Simulation summary

La$_2$Ru$_2$GeSi (space group P4mm, No. 99), at 2 GPa
functional: DFT-PBEsol
mean density of states in a window of roughly ±0.2 eV centred on E$_F$: 0.754 states/eV per atom

SrAu$_2$ (space group Fd-3m, No. 227), on the lattice of SrPd2
functional: DFT (LDA)
mean density of states in a window of roughly ±0.2 eV centred on E$_F$: 0.511 states/eV per atom